When Sc4Pt2In5 in P2/m is calculated with r2SCAN, the bulk modulus is 81 GPa.

We ran r2SCAN+U on the lithium copper oxide LiCuO in No. 139 and found that its bulk modulus is 80 GPa.

We ran r2SCAN+rVV10 on NaSbP2S6 in No. 4 and found that its bulk modulus is 22 GPa.

When the praseodymium cobalt antimonide PrCoSb2 in No. 129 is calculated with r2SCAN, the bulk modulus is 73 GPa.

When Mg3Au2Zn in P-3m1 is calculated with r2SCAN, the bulk modulus is 78 GPa.

We ran r2SCAN on the Mn-Co compound Mn5Co in No. 65 and found that its bulk modulus is 94 GPa.

We ran r2SCAN+U on the magnesium manganese oxide Mg11Mn2O13 in No. 71 and found that its bulk modulus is 165 GPa.

We ran r2SCAN on Y8P3S4 in R-3m and found that its bulk modulus is 87 GPa.

When Y4TeS2 in No. 166 is calculated with r2SCAN+rVV10, the bulk modulus is 71 GPa.

When ordered CdSe0.25S0.75 in No. 215 is calculated with r2SCAN+rVV10, the bulk modulus is 61 GPa.

We ran r2SCAN on WMoB2 in Amm2 and found that its bulk modulus is 342 GPa.

We ran r2SCAN on the Ca-Mg-Sn compound Ca3Mg4Sn4 in No. 71 and found that its bulk modulus is 45 GPa.